According to LDA, Hf2MoAu (P4/mmm, tetragonal) (remark: without LO-TO splitting) has an ω_max(Γ) of 202 1/cm.